Computed values

1. MoVPt2Se8 in P2: rVV10 total magnetic moment per atom 0.08 μ_B/atom
2. Cd4ZnHgS4Se2 in Cm: DFT-LDA electron band mass 0.09 m0